Calculated properties

| formula | symmetry | theory | log moment slope with log volume | hydrostatic bulk modulus [GPa] |
|---|---|---|---|---|
| Nb3Mn8Ir | P3m1 | r2SCAN | 1.81 | 101 |
| MnNiPtAl | F-43m | r2SCAN | 0.52 | 176 |
| titanium monoselenide | Pnma | r2SCAN | 3.40 | 107 |
| MnRhRuSi | F-43m | r2SCAN | 0.42 | 239 |
| CPtV3 | Pm-3m | r2SCAN | 2.70 | 225 |
| In4Sc3Ti | P4/mmm | r2SCAN | 0.82 | 77.0 |
| InRu2O6 | P-3m1 | r2SCAN | 0.52 | 128 |
| Cr2O6Pt | Pnnm | r2SCAN+U | 0.60 | 154 |
| Ni3Pd4 | C2/m | r2SCAN | 0.19 | 175 |
| AsAuC2V4 | P-6m2 | r2SCAN | 7.91 | 202 |
| Ga4NiPt3Y2 | P-4m2 | r2SCAN | 5.08 | 132 |
| brezinaite (Cr3S4) | - | r2SCAN | 0.50 | 75.0 |
| Y3Zr | P-6m2 | r2SCAN | 0.31 | 49.8 |
| S8TaVW2 | Pmm2 | r2SCAN+rVV10 | 1.76 | 41.9 |
| C2Mn3 | R-3c | r2SCAN | 0.75 | 241 |
| Cr2Se2Te | Immm | r2SCAN | 0.56 | 58.1 |